Calculated properties

Si(100)-(2×1):Cl (one Cl per dimer atom) after exchange of 6.8 Cl per nm² for F, one impact of a neutral 25 eV Ar atom, normal incidence, impact parameter 1.31 Å to Si (2.5 Å below the top) and 0.63 Å to another Si (3.8 Å below the top), slab at 0 K, depths below the host's highest atom, negative above it / r²SCAN molecular dynamics (remark: one trajectory, not a mean) / kinetic energy of the slab (at 37.3 fs): 0.82 eV / kinetic energy of the slab (at 43.5 fs): 0.84 eV / kinetic energy of the slab (at 54.5 fs): 2.53 eV / kinetic energy of the slab (at 72.4 fs): 6.61 eV / kinetic energy of the slab (at 223.1 fs): 5.70 eV / kinetic energy of the slab (at 373.1 fs): 6.41 eV
SiO2/GaN stack with interfaces on the polar GaN faces, Si atom (bonded to 3 O at 1.62 to 1.64 Å and 1 Si at 2.39 Å; 1.7 Å from the defect's centre; 4.3 Å into the amorphous SiO2 from the interface at the N face (000-1) of GaN) at an O vacancy (charge 0; 2.7 Å into the amorphous SiO2 from the interface at the N face (000-1) of GaN) in a stack / HSE (remark: one small model of the interface) / intrinsic-atomic-orbital (IAO) charge of Si (ground state): 1.43 e
the reactant complex of the gas-phase protolysis SiF4 + (CH3)2NNH2 → SiF3NHN(CH3)2 + HF, singlet / PBE0-D3(BJ)//ωB97X-D3(BJ) (remark: not checked against measurements) / enthalpy at 298 K relative to the separated reactants: -47.5 kJ/mol
CdS [F-43m], in tension along [100], other stresses relaxed / r²SCAN / Young's modulus (at small strain): 26.6 GPa
ferroelectric orthorhombic hafnium oxide, strontium dopant on a hafnium site (Sr_Hf), charge -1, spin 1/2, about C1 symmetry, nucleus: Hf with 7 O at 2.04 to 2.25 Å, 3.11 Å from the atom with the most spin / HSE (remark: this charge is never the stable one; the electron may be partly the host's own) / net spin on the atom (in its Voronoi cell): -0.004 electrons / net d spin on the atom (in its PAW sphere): -0.004 electrons
shorted capacitor of polar (Pca21) Hf0.5Zr0.5O2 (001) on Ti-ended TiN(111) and under Pd(111), 8 cation planes thick, ordered alloy, rock-salt TiN and fcc Pd strained to fit the film, abrupt single-domain model, polarization counted from cubic fluorite / RPBE on r²SCAN+rVV10 geometries (remark: not checked against measurements; the top electrode is strained by up to 5.4%; such voltages were far off in lab checks, mostly with the wrong sign) / built-in voltage (top electron barrier minus bottom, at zero displacement field): 1.70 V
gaseous SiH3(NsBu2), name: (di-sec-butylamino)silane (DSBAS) / binary-encounter-Bethe (BEB) theory on G0W0 levels//ωB97X-D3(BJ) (remark: not checked against measurements) / total electron-impact ionization cross section at 10 eV: 0.282 Å² / total electron-impact ionization cross section at 12 eV: 0.744 Å² / total electron-impact ionization cross section at 15 eV: 3.81 Å² / total electron-impact ionization cross section at 20 eV: 10.8 Å² / total electron-impact ionization cross section at 30 eV: 20.9 Å² / total electron-impact ionization cross section at 50 eV: 28.8 Å²
a-InGaO (In:Ga = 1:2), O atom (of those within 4 Å) whose 1s level changes most at interstitial H (charge -1) / r²SCAN ΔSCF (remark: not checked against measurements; a learned potential made the glass; without the cell's charged background, about 0.2 eV higher per unit of positive charge; some sites include a lasting rearrangement of the glass; most sites probably have a lower form) / core-level O 1s binding-energy shift (relative to its element's mean in the defect-free film, mean over the 13 sites where it's bonded to 1 In and 2 Ga): -0.29 eV
atomic Cl on the Mo/Si-terminated tetragonal MoSi2(110) surface, 1.9 × 10¹⁴ Cl atoms/cm², lowest-energy position / rev-vdW-DF2 / vibrational frequency of Cl in the fixed host (lowest of three modes): 41 cm⁻¹ / vibrational frequency of Cl in the fixed host (middle of three modes): 62 cm⁻¹ / vibrational frequency of Cl in the fixed host (highest of three modes): 273 cm⁻¹
amorphous In-Ga-Zn-O (In:Ga:Zn = 4:1:1), O atom (bonded to 2 In and 1 Zn at 1.86 to 2.15 Å), pristine structure from quench run 6 / HSE06 on r²SCAN geometries (remark: such values missed their lab check; a learned potential made the glass) / quadrupole coupling C_Q of ¹⁷O: 4.73 MHz
(0001) surface of fluorinated α-Al2O3, 10.2 F atoms/nm², ligand transfer F* + SiHCl(CH3)2 → Cl* + SiHF(CH3)2, which hands Cl to a top Al atom (originally bonded to 2 O and 2 F), 1.37 nm² surface cell / RPBE//r²SCAN+rVV10 (remark: r2SCAN+rVV10 missed its lab check on barriers; a more strongly bound state lies off this path; the starting site has a lower form) / overall barrier (largest rise from any state to a later one, desorption included): 0.64 eV
alpha-quartz silica [P3_221], zirconium-zirconium pair (Zr_Si–Zr_Si), charge +1, spin 1/2, about C1 symmetry, nucleus: O with 1 Si at 1.62 Å and 1 Zr at 1.93 Å, 2.47 Å from the atom with the most spin / HSE / principal ¹⁷O hyperfine value (smallest in size): -7.38 MHz / principal ¹⁷O hyperfine value (middle in size): -7.90 MHz / principal ¹⁷O hyperfine value (largest in size): -42.5 MHz / core-polarization part of the isotropic ¹⁷O hyperfine coupling: 9.44 MHz
amorphous Al2O3 between TiN(001) electrodes, Al atom (bonded to 3 O at 1.84 to 1.87 Å; 1.6 Å from the defect's centre; 3.6 Å into the amorphous Al2O3 from the electrode's outer plane) at an O vacancy (2.2 Å into the amorphous Al2O3 from the electrode's outer plane) in a stack / r²SCAN (remark: one small model of the interface; the stack has a lower, rebuilt form) / Bader charge of Al (ground state): 1.49 e / gain of electrons on the atom with a core hole (in the bands within about 1 eV of the Fermi level): 0.05
bare TiN(100) surface, one impact of a neutral 5 eV F atom, impacting along the normal, in-plane distances 1.08 Å from the uppermost N and 1.12 Å from Ti 0.2 Å below the top, at 0 K / r²SCAN molecular dynamics (remark: not checked against measurements; one trajectory, not a mean) / relaxed depth of the F that stays (below the host's highest atom, negative above it): -2.0 Å / number of the slab's bonds left broken (between the atoms that remain, after relaxing): 0.00
aqueous oxidation of the Ge-H bond of Ge(GeH3)3-H (a germanium cluster model) by H2O2 with HF, 3 extra waters included explicitly, relative to the preassociated etchant at 1 M, single-step oxidation path / ωB97M-V/C-PCM//B3LYP-D4 (remark: this method missed its lab check; the change with temperature is unreliable; B3LYP-D4 and ωB97M-V disagree, so the saddle may be misplaced; probably too high, as this functional overestimates saddles with a long O-O bond; ωB97M-V's barriers for Ge and SiGe are far above those from measured etch rates) / log10 of the Eyring rate per bond in s⁻¹ (80 °C, 1 mol/L of preassociated etchant): -11.6
p(2×2)-O/Ir(111) (0.25 ML, fcc hollow), Br atom (bonded to Ti) of intact adsorbed TiBr4, 0.98 nm⁻² coverage / r²SCAN+rVV10 (remark: at best metastable, as a reacted form is lower; a bond of the surface opens) / bond length Br-Ti: 2.35 Å / height above the adsorbate-free surface's top heavy atom: 3.9 Å
O vacancy with added 2 H near the interface of La-doped HfO2/SiO2 on Si(001), d = 0.2 Å into a-HfO2 from the first SiO2/HfO2 interface (interface 2) / r²SCAN (remark: one site in one model; includes a wider rearrangement of the stack; a lower structure may be missing; not checked against measurements) / binding energy (positive if bound) relative to 2 separate atoms of interstitial H 4.2 Å into the amorphous HfO2 (Fermi level at mid-gap of Si): 0.45 eV / binding energy (positive if bound) relative to 2 separate atoms of interstitial H 4.2 Å into the amorphous HfO2 (Fermi level at the CBM of Si): 1.02 eV
(111) surface of CaF2, reaction Ca* + 2 F* + Si(CH3)3(OCH3)(g) → Ca vacancy + CaF(OCH3)(g) + SiF(CH3)3(g) at a top Ca atom (originally bonded to 7 F), 1.52 nm² surface cell / r²SCAN+rVV10 (remark: this method missed its lab check on which materials etch) / overall reaction energy per atom removed: 6.67 eV
monoclinic zirconia, magnesium-tantalum pair (Mg_Zr–Ta_Zr), charge 0, spin 1/2, about C1 symmetry, nucleus: O with 3 Zr at 2.03 to 2.18 Å, 2.92 Å from the atom with the most spin / DD-PBE0 on HSE06 geometries (remark: this charge is never the stable one) / isotropic ¹⁷O hyperfine coupling a: -3.69 MHz / axial ¹⁷O hyperfine coupling b (A∥ = a + 2b): -4.69 MHz / quadrupole coupling eQVzz/h of ¹⁷O: -0.89 MHz / net spin on the atom (in its Voronoi cell): 0.026 electrons
hydroxylated anatase TiO2(001), with 4.7 terminal OH per nm², F atom (bonded to Mo, and to Ti of the surface; F-Mo 2.06 Å, F-surface Ti 2.07 Å) of intact adsorbed MoF6, coverage 0.78 per nm² / r²SCAN ΔSCF on r²SCAN+rVV10 geometries (remark: its lab check passed, but had no case like this; the real surface's full reconstruction is left out; at best metastable, as a reacted form is lower) / core-level F 1s binding energy (from the vacuum level of the adsorbate-free surface, calibrated to one measured line): 690.59 eV
a-GaZnO (Ga:Zn = 5:1), Ga atom (bonded to 4 O at 1.78 to 1.89 Å), pristine structure from quench run 6 / HSE06 on r²SCAN geometries (remark: such values missed their lab check; a learned potential made the glass) / quadrupole coupling C_Q of ⁷¹Ga: -17.7 MHz
pristine GaN(10-10), C atom (bonded to 3 H and C; C-C 1.52 Å) of intact adsorbed SiH3(NiPr2), 1.01 nm⁻² coverage / HSE06 ΔSCF on r²SCAN+rVV10 geometries (remark: not checked against measurements; at best metastable, as a reacted form is lower) / core-level C 1s binding-energy shift (relative to C bonded to 3 H and C in gaseous SiH3(NiPr2)): -0.29 eV
InAl3As4 [P-43m], chlorine dopant on an arsenic site (Cl_As), ordered alloy / HSE / transition level above valence band (+2/0): 1.24 eV / transition level below conduction band (+2/0): 0.92 eV
Al vacancy near the interface of SiO2 on polar Al0.25Ga0.75N surfaces, 3.9 Å into the Al0.25Ga0.75N from interface 2, the N face, (000-1), of Al0.25Ga0.75N against SiO2, at a site bonded to 4 N, Fermi level at the VBM of Al0.25Ga0.75N, against fcc Al / HISS (remark: one site in one model; not converged with the cell's size; a hybrid's energy for a metal is a doubtful reference; not checked against measurements) / formation energy (charge -2): 13.98 eV
the first intermediate in the aqueous cleavage of the Si-N bond of SiF3-NHSiH3 (a cluster model of silicon nitride) by HF, 4 further explicit waters, etchant at 1 mol/L, associative path; at this point: adduct / ωB97M-V/SMD//B3LYP-D4 / Si-N Wiberg bond order (bond to the leaving group): 0.75 / intrinsic atomic orbital charge on the central Si: 2.00 e / intrinsic atomic orbital charge on the leaving N: -1.19 e
RuTi [Pm-3m], Zr in solid solution, element-rich limits at μ_i = μ_i(pure element) or where a vacancy formation energy reaches zero, other compounds neglected / RPBE on r²SCAN geometries (remark: the same calculation in r2SCAN missed its lab check; may not be converged with the cell's size; this route is in doubt) / equilibrium activation energy of diffusion by Ru vacancies, from its most stable site (Ru-rich): 9.79 eV / equilibrium activation energy of diffusion by Ru vacancies, from its most stable site (Ti-rich): 5.35 eV
the reaction CoH(PF3)4* → Co(PF3)4* + H* on Si-terminated CoSi2(111) precovered with 4.7 I per nm², 1.49 nm² cell / rev-vdW-DF2 / Co-H distance in the transition state (breaking bond): 1.99 Å / magnitude of the transition state's imaginary frequency (rigid slab): 713 cm-1 / net Bader charge on the adsorbate in the transition state: -0.64 e / zero-point correction to the forward barrier: -0.13 eV
a-Ga2O3, O atom (bonded to 3 Ga; 3.25 Å from the defect) at interstitial H (charge +1; as a hydroxyl; nearest metals Ga at 2.3 Å, Ga at 2.4 Å, Ga at 2.4 Å, Ga at 2.5 Å and Ga at 2.9 Å) / HSE06 on r²SCAN geometries (remark: such values missed their lab check; a learned potential made the glass) / quadrupole coupling C_Q of ¹⁷O: 4.90 MHz
hexagonal lanthanum oxide [P-3m1], yttrium-vacancy pair (Y_La–V_O), charge +1, spin 1/2, on the O site with 6 La at a mean 2.73 Å, about Cs symmetry, nucleus: La with 6 O at 2.30 to 2.70 Å, 4.11 Å from the atom with the most spin / r²SCAN on HSE06 geometries / net spin on the atom (in its Voronoi cell): 0.117 electrons
F on N's site with added H near the interface of Si3N4 on the polar faces of GaN, depth 1.2 Å in the GaN, Ga-polar (0001) face against Si3N4, interface 1 / HSE (remark: one site in one model; its rebonding leaves an atom further out short of a bond) / net spin moment (charge state 0): 1 μB / largest Hirshfeld spin of one atom, on Si (charge state 0): 0.47 μB
wurtzite-structure ZnO containing 16.7 at.% lithium and 16.7 at.% gallium relative to total cations, fully relaxed, one Zn32Li8Ga8O48 SQS, uniform switching through the layered hexagonal (P6_3/mmc) structure / r²SCAN+rVV10 / mean travel of the anions relative to the cations: 1.220 Å / effective charge of an anion over its travel: -2.01 e
hydrogen-passivated Si0.5Ge0.5(100)-2×1 surface with a single H bonded to every dimer atom, etch step (*Ge)(*Si)(*SiH)GeH + H(g) → (*Ge)(*SiH)GeH2 + *Si• (H• breaking the Ge-Si back bond, from the Ge side), at a site with one Ge that starts bonded to H at 1.54, Si at 2.40, Si at 2.46 and Ge at 2.44 Å, whose 2.40 Å bond breaks, 1.22 nm² cell / r²SCAN+rVV10 (remark: one random arrangement of the alloy) / length of the new Ge-H bond in the product: 1.55 Å